First-principles data

| crystal | space group | case | functional | remark | result |
|---|---|---|---|---|---|
| GeHfSiO6 | P1 | - | PW91 | doubtful: it includes the strain energy of another functional's geometry | formation energy -2.50 eV per atom |
| Ni3Cu3Al2 | R-3m | (11-20) surface, film thickness 6.1 Å | EAM (force field) | - | surface energy 1.45 J/m² |